Calculated properties

DFT (PBE) run on Sc₂GeSiO₇ (Cm, monoclinic), shear strain of +3% between the [010] and [001] directions finished: mean electron mass = 2.40 m_e
PBE+D3(BJ) run on ordered Mg₀.₂Zn₀.₈O (R-3m, rhombohedral), shear strain of +3.38% between the [0001] and [11-20] directions finished: mean electron mass = 0.21 m_e
DFT (PBE) run on HfZrSnO₆ (P3m1, trigonal), P = 15 GPa finished: mean electron mass = 0.82 m_e
PBE+D3 run on HgZn₃S₂Se₂ (P3m1, trigonal) (remark: doubtful: the gap is so narrow that the bands may be inverted) finished: mean electron mass = 0.06 m_e
DFT (LDA) run on c-zirconium(IV) nitride finished: mean electron mass = 0.34 m_e
DFT (r2SCAN) run on hafnium disulfide, 2D sheet finished: mean electron mass = 0.46 m_e
DFT (PBEsol) run on orthorhombic zinc germanium nitride (Pna2₁, orthorhombic), (001)-plane biaxial strain: +3%, cell clamped out of plane finished: mean electron mass = 0.15 m_e
DFT (PBE) run on antifluorite lithium oxide, P = 6 GPa finished: mean electron mass = 0.51 m_e